Relaxed structures from a DFT study of SiCl adsorbed on Si-terminated NbSi2(10-12) precovered with 3.9 N per nm²

They can include metastable forms and reference structures, such as a clean host or a free molecule. Learned potentials proposed many of the starting structures, and made any amorphous part.

A slab (ClN6Nb27Si61), relaxed in rev-vdW-DF2 with the first 45 atoms held:
95
Lattice="14.3393 0 0 -4.658 10.7008 0 0 0 25" pbc="T T F"
Si 10.837 1.617 6
Si 6.56 2.243 6.037
Si -0.275 5.184 6
Si 9.787 5.81 6.037
Si 2.952 8.751 6
Si -1.325 9.377 6.037
Si 13.782 0.504 6.487
Si 2.67 4.071 6.487
Si 5.897 7.638 6.487
Nb 8.364 0.541 6.881
Si 4.105 1.081 6.863
Nb 11.592 4.108 6.881
Si 7.332 4.648 6.863
Nb 0.479 7.674 6.881
Si 10.559 8.215 6.863
Nb 0.284 2.986 7.313
Nb 3.511 6.553 7.313
Nb 6.738 10.12 7.313
Nb 1.702 0.082 7.744
Nb 4.929 3.648 7.744
Nb 8.156 7.215 7.744
Si 9.119 3.031 7.763
Si -1.993 6.598 7.763
Si 1.234 10.165 7.763
Si 12.238 1.901 8.138
Si 1.126 5.468 8.138
Si 4.353 9.035 8.138
Si 6.803 2.023 8.588
Si 2.526 2.649 8.626
Si 10.03 5.59 8.588
Si 5.753 6.216 8.626
Si -1.082 9.157 8.588
Si 8.981 9.783 8.626
Si 9.748 0.911 9.076
Si -1.364 4.478 9.076
Si 1.863 8.045 9.076
Nb 4.331 0.947 9.47
Si 0.071 1.487 9.451
Nb 7.558 4.514 9.47
Si 3.298 5.054 9.451
Nb 10.785 8.081 9.47
Si 6.525 8.621 9.451
Nb 10.589 3.393 9.901
Nb -0.523 6.96 9.901
Nb 2.704 10.526 9.901
Nb 11.99 0.496 10.332
Si 5.12 3.424 10.31
Nb 0.877 4.041 10.284
Si 8.311 7.01 10.323
Nb 4.128 7.611 10.326
Si -2.811 10.582 10.336
Si 8.238 2.249 10.684
Si 11.462 5.847 10.691
Si 0.318 9.413 10.734
Si 2.731 2.453 11.177
Si 12.8 3.039 11.194
Si 6.023 6.003 11.245
Si 1.736 6.558 11.176
Si 9.201 9.586 11.182
Si 4.938 10.136 11.173
Si 9.002 4.926 11.608
Si -2.125 8.475 11.639
Si 5.673 1.251 11.686
Nb 3.607 4.885 12.008
Nb 0.25 1.34 12.062
Si -0.688 5.519 12.143
Nb 6.787 8.452 12.126
Si 2.471 9.044 12.135
Si 10.388 2.026 12.16
Nb 9.76 7.403 12.444
Nb 3.288 0.261 12.477
Nb 6.545 3.712 12.531
Nb 7.904 0.981 12.918
Si 0.738 3.758 12.913
Nb 11.199 4.515 12.88
Nb 0.116 7.947 12.877
Si 11.906 0.294 12.99
Si 4.067 7.405 12.987
Si -3.516 9.777 13.258
N 4.809 3.784 13.431
Si 7.435 6.022 13.511
Si -2.234 6.929 13.624
N 8.11 7.588 13.582
Si 3.402 2.804 13.698
Si 12.964 2.801 13.748
Si 1.989 6.163 13.711
Si 5.1 9.927 13.73
Si 1.007 10.316 13.736
N 13.21 1.072 13.817
N 2.216 4.309 13.753
N 7.808 2.681 13.933
N 5.313 8.206 13.857
Si 8.931 3.979 13.981
Si -1.435 9.23 14.52
Cl -1.453 9.549 16.573

A slab (ClN6Nb27Si61), relaxed in rev-vdW-DF2 with the first 45 atoms held:
95
Lattice="14.3393 0 0 -4.658 10.7008 0 0 0 25" pbc="T T F"
Si 10.837 1.617 6
Si 6.56 2.243 6.037
Si -0.275 5.184 6
Si 9.787 5.81 6.037
Si 2.952 8.751 6
Si -1.325 9.377 6.037
Si 13.782 0.504 6.487
Si 2.67 4.071 6.487
Si 5.897 7.638 6.487
Nb 8.364 0.541 6.881
Si 4.105 1.081 6.863
Nb 11.592 4.108 6.881
Si 7.332 4.648 6.863
Nb 0.479 7.674 6.881
Si 10.559 8.215 6.863
Nb 0.284 2.986 7.313
Nb 3.511 6.553 7.313
Nb 6.738 10.12 7.313
Nb 1.702 0.082 7.744
Nb 4.929 3.648 7.744
Nb 8.156 7.215 7.744
Si 9.119 3.031 7.763
Si -1.993 6.598 7.763
Si 1.234 10.165 7.763
Si 12.238 1.901 8.138
Si 1.126 5.468 8.138
Si 4.353 9.035 8.138
Si 6.803 2.023 8.588
Si 2.526 2.649 8.626
Si 10.03 5.59 8.588
Si 5.753 6.216 8.626
Si -1.082 9.157 8.588
Si 8.981 9.783 8.626
Si 9.748 0.911 9.076
Si -1.364 4.478 9.076
Si 1.863 8.045 9.076
Nb 4.331 0.947 9.47
Si 0.071 1.487 9.451
Nb 7.558 4.514 9.47
Si 3.298 5.054 9.451
Nb 10.785 8.081 9.47
Si 6.525 8.621 9.451
Nb 10.589 3.393 9.901
Nb -0.523 6.96 9.901
Nb 2.704 10.526 9.901
Nb 11.98 0.492 10.296
Si 5.093 3.458 10.349
Nb 0.911 4.045 10.333
Si 8.29 7.016 10.326
Nb 4.11 7.629 10.328
Si -2.771 10.552 10.299
Si 8.229 2.293 10.711
Si 11.445 5.841 10.73
Si 0.349 9.384 10.678
Si 2.798 2.43 11.224
Si 12.853 3.002 11.178
Si 1.72 6.604 11.184
Si 9.196 9.615 11.168
Si 4.929 10.159 11.172
Si 5.947 5.984 11.288
Si 5.784 1.348 11.589
Si 9.029 4.949 11.598
Si -2.211 8.388 11.672
Nb 0.382 1.327 11.996
Si 10.41 1.966 12.127
Nb 3.498 4.906 12.097
Si -0.717 5.49 12.14
Nb 6.711 8.461 12.07
Si 2.523 9.108 12.163
Nb 3.285 0.169 12.503
Nb 6.647 3.747 12.489
Nb 9.713 7.45 12.486
Si 11.855 0.198 12.901
Nb 7.957 0.959 12.901
Nb 11.26 4.383 12.885
Nb 0.012 8.139 12.921
Si 0.881 3.847 12.994
Si 4.089 7.37 12.974
Si 4.387 2.588 13.263
Si 7.614 6.161 13.313
N 1.59 0.246 13.451
Si 13.137 2.616 13.712
Si 1.885 6.397 13.724
Si -2.192 6.782 13.723
Si 5.094 9.934 13.731
Si 9.854 9.974 13.697
N 13.32 0.766 13.752
Si 9.004 3.81 13.812
N 5.36 8.21 13.803
N 2.143 4.665 13.851
N -0.106 9.839 13.906
Si 5.542 0.537 14.042
N 7.765 2.664 13.996
Si 9.989 6.015 14.589
Cl 9.823 6.216 16.646

A slab (ClN6Nb27Si61), relaxed in rev-vdW-DF2 with the first 45 atoms held:
95
Lattice="14.3393 0 0 -4.658 10.7008 0 0 0 25" pbc="T T F"
Si 10.837 1.617 6
Si 6.56 2.243 6.037
Si -0.275 5.184 6
Si 9.787 5.81 6.037
Si 2.952 8.751 6
Si -1.325 9.377 6.037
Si 13.782 0.504 6.487
Si 2.67 4.071 6.487
Si 5.897 7.638 6.487
Nb 8.364 0.541 6.881
Si 4.105 1.081 6.863
Nb 11.592 4.108 6.881
Si 7.332 4.648 6.863
Nb 0.479 7.674 6.881
Si 10.559 8.215 6.863
Nb 0.284 2.986 7.313
Nb 3.511 6.553 7.313
Nb 6.738 10.12 7.313
Nb 1.702 0.082 7.744
Nb 4.929 3.648 7.744
Nb 8.156 7.215 7.744
Si 9.119 3.031 7.763
Si -1.993 6.598 7.763
Si 1.234 10.165 7.763
Si 12.238 1.901 8.138
Si 1.126 5.468 8.138
Si 4.353 9.035 8.138
Si 6.803 2.023 8.588
Si 2.526 2.649 8.626
Si 10.03 5.59 8.588
Si 5.753 6.216 8.626
Si -1.082 9.157 8.588
Si 8.981 9.783 8.626
Si 9.748 0.911 9.076
Si -1.364 4.478 9.076
Si 1.863 8.045 9.076
Nb 4.331 0.947 9.47
Si 0.071 1.487 9.451
Nb 7.558 4.514 9.47
Si 3.298 5.054 9.451
Nb 10.785 8.081 9.47
Si 6.525 8.621 9.451
Nb 10.589 3.393 9.901
Nb -0.523 6.96 9.901
Nb 2.704 10.526 9.901
Si 5.125 3.438 10.328
Nb 0.872 4.056 10.293
Si 8.317 7.011 10.346
Nb 4.124 7.617 10.332
Si -2.791 10.564 10.328
Nb 11.995 0.474 10.365
Si 8.225 2.256 10.661
Si 11.455 5.863 10.689
Si 0.324 9.416 10.718
Si 2.764 2.452 11.194
Si 12.826 3.021 11.151
Si 5.997 5.993 11.208
Si 1.712 6.571 11.2
Si 9.207 9.509 11.152
Si 4.964 10.189 11.226
Si 8.992 4.91 11.59
Si 5.673 1.28 11.686
Si -2.125 8.451 11.666
Si 10.389 1.882 11.998
Nb 3.581 4.88 12.008
Nb 0.328 1.302 12.073
Nb 6.735 8.465 12.063
Si -0.72 5.552 12.168
Si 2.523 9.04 12.155
Nb 3.23 0.252 12.513
Nb 9.844 7.296 12.489
Nb 6.573 3.734 12.632
Nb 7.92 0.974 12.876
Si 0.745 3.792 12.879
Nb 11.165 4.563 12.913
Nb 0.128 7.993 12.898
Si 12.361 0.252 13.041
Si 4.128 7.274 12.952
Si 7.485 6.156 13.217
N 1.451 0.205 13.481
N 4.823 3.856 13.463
Si 9.888 9.68 13.538
Si 12.957 2.764 13.634
Si 0.984 10.386 13.625
Si 1.99 6.189 13.724
Si 4.893 9.727 13.662
Si 3.432 2.878 13.802
N 2.192 4.332 13.775
N 5.385 8.068 13.847
N 7.879 2.747 13.878
Si -2.07 7.277 13.904
N 10.933 6.209 14.005
Si 9.614 2.855 14.144
Si 10.677 0.803 14.74
Cl 11.276 0.336 16.685

A slab (ClN6Nb27Si61), relaxed in rev-vdW-DF2 with the first 45 atoms held:
95
Lattice="14.3393 0 0 -4.658 10.7008 0 0 0 25" pbc="T T F"
Si 10.837 1.617 6
Si 6.56 2.243 6.037
Si -0.275 5.184 6
Si 9.787 5.81 6.037
Si 2.952 8.751 6
Si -1.325 9.377 6.037
Si 13.782 0.504 6.487
Si 2.67 4.071 6.487
Si 5.897 7.638 6.487
Nb 8.364 0.541 6.881
Si 4.105 1.081 6.863
Nb 11.592 4.108 6.881
Si 7.332 4.648 6.863
Nb 0.479 7.674 6.881
Si 10.559 8.215 6.863
Nb 0.284 2.986 7.313
Nb 3.511 6.553 7.313
Nb 6.738 10.12 7.313
Nb 1.702 0.082 7.744
Nb 4.929 3.648 7.744
Nb 8.156 7.215 7.744
Si 9.119 3.031 7.763
Si -1.993 6.598 7.763
Si 1.234 10.165 7.763
Si 12.238 1.901 8.138
Si 1.126 5.468 8.138
Si 4.353 9.035 8.138
Si 6.803 2.023 8.588
Si 2.526 2.649 8.626
Si 10.03 5.59 8.588
Si 5.753 6.216 8.626
Si -1.082 9.157 8.588
Si 8.981 9.783 8.626
Si 9.748 0.911 9.076
Si -1.364 4.478 9.076
Si 1.863 8.045 9.076
Nb 4.331 0.947 9.47
Si 0.071 1.487 9.451
Nb 7.558 4.514 9.47
Si 3.298 5.054 9.451
Nb 10.785 8.081 9.47
Si 6.525 8.621 9.451
Nb 10.589 3.393 9.901
Nb -0.523 6.96 9.901
Nb 2.704 10.526 9.901
Nb 11.982 0.487 10.302
Si 5.082 3.456 10.329
Nb 0.896 4.047 10.328
Si -2.777 10.567 10.301
Si 8.301 7.019 10.355
Nb 4.123 7.616 10.357
Si 8.259 2.257 10.673
Si 11.441 5.862 10.729
Si 0.348 9.387 10.673
Si 2.794 2.451 11.236
Si 12.834 3.008 11.204
Si 6.043 5.995 11.222
Si 1.716 6.61 11.19
Si 9.202 9.587 11.207
Si 4.929 10.168 11.179
Si 5.782 1.337 11.574
Si 9.042 4.947 11.612
Si -2.225 8.421 11.66
Nb 0.377 1.332 12.008
Si 10.42 1.997 12.136
Nb 3.553 4.943 12.116
Si -0.709 5.482 12.112
Nb 6.692 8.474 12.09
Si 2.519 9.105 12.136
Nb 6.633 3.706 12.432
Nb 3.272 0.171 12.515
Nb 9.754 7.403 12.482
Si 11.86 0.216 12.899
Nb 7.95 0.983 12.901
Nb 11.248 4.425 12.884
Nb -0.001 8.144 12.907
Si 0.902 3.846 12.996
Si 4.062 7.389 13.051
Si 4.414 2.541 13.286
N 1.582 0.266 13.463
Si 7.514 6.147 13.45
Si -2.187 6.802 13.598
Si 13.117 2.629 13.728
Si 1.846 6.427 13.73
Si 5.096 10.019 13.738
Si 9.858 9.966 13.71
N 13.316 0.774 13.762
N 5.332 8.304 13.813
N 7.844 2.726 13.869
Si 8.905 4.101 13.925
N 2.127 4.699 13.862
N -0.129 9.841 13.908
Si 5.57 0.502 14.045
Si 5.369 5.361 14.048
Cl 4.875 5.145 16.059

A slab (N6Nb27Si60), relaxed in rev-vdW-DF2 with the first 45 atoms held:
93
Lattice="14.3393 0 0 -4.658 10.7008 0 0 0 25" pbc="T T F"
Si 10.837 1.617 6
Si 6.56 2.243 6.037
Si -0.275 5.184 6
Si 9.787 5.81 6.037
Si 2.952 8.751 6
Si -1.325 9.377 6.037
Si 13.782 0.504 6.487
Si 2.67 4.071 6.487
Si 5.897 7.638 6.487
Nb 8.364 0.541 6.881
Si 4.105 1.081 6.863
Nb 11.592 4.108 6.881
Si 7.332 4.648 6.863
Nb 0.479 7.674 6.881
Si 10.559 8.215 6.863
Nb 0.284 2.986 7.313
Nb 3.511 6.553 7.313
Nb 6.738 10.12 7.313
Nb 1.702 0.082 7.744
Nb 4.929 3.648 7.744
Nb 8.156 7.215 7.744
Si 9.119 3.031 7.763
Si -1.993 6.598 7.763
Si 1.234 10.165 7.763
Si 12.238 1.901 8.138
Si 1.126 5.468 8.138
Si 4.353 9.035 8.138
Si 6.803 2.023 8.588
Si 2.526 2.649 8.626
Si 10.03 5.59 8.588
Si 5.753 6.216 8.626
Si -1.082 9.157 8.588
Si 8.981 9.783 8.626
Si 9.748 0.911 9.076
Si -1.364 4.478 9.076
Si 1.863 8.045 9.076
Nb 4.331 0.947 9.47
Si 0.071 1.487 9.451
Nb 7.558 4.514 9.47
Si 3.298 5.054 9.451
Nb 10.785 8.081 9.47
Si 6.525 8.621 9.451
Nb 10.589 3.393 9.901
Nb -0.523 6.96 9.901
Nb 2.704 10.526 9.901
Nb 11.982 0.492 10.301
Si 5.087 3.456 10.339
Nb 0.909 4.046 10.335
Si 8.297 7.015 10.341
Nb 4.118 7.628 10.334
Si -2.779 10.562 10.301
Si 8.238 2.287 10.703
Si 11.447 5.854 10.729
Si 0.351 9.382 10.671
Si 2.792 2.43 11.223
Si 12.834 3.018 11.207
Si 1.718 6.608 11.193
Si 9.191 9.593 11.201
Si 4.932 10.171 11.182
Si 5.963 5.985 11.293
Si 5.787 1.351 11.582
Si 9.043 4.937 11.611
Si -2.202 8.416 11.648
Nb 0.369 1.335 12.001
Si 10.414 1.991 12.141
Nb 3.493 4.909 12.098
Si -0.705 5.483 12.14
Nb 6.706 8.465 12.083
Si 2.535 9.108 12.152
Nb 3.282 0.165 12.513
Nb 6.643 3.741 12.459
Nb 9.761 7.409 12.465
Si 11.855 0.206 12.899
Nb 7.957 0.987 12.909
Nb 11.237 4.427 12.892
Nb 0.013 8.142 12.909
Si 0.876 3.835 13.004
Si 4.082 7.376 12.979
Si 4.38 2.593 13.253
Si 7.577 6.138 13.26
N 1.591 0.272 13.461
Si -2.205 6.811 13.6
Si 13.102 2.624 13.732
Si 1.878 6.397 13.735
Si 5.095 9.945 13.737
Si 9.865 9.976 13.695
N 13.315 0.767 13.761
N 2.142 4.663 13.848
N 5.355 8.217 13.809
N 7.8 2.721 13.916
N -0.091 9.851 13.892
Si 8.886 4.066 13.963
Si 5.547 0.553 14.051
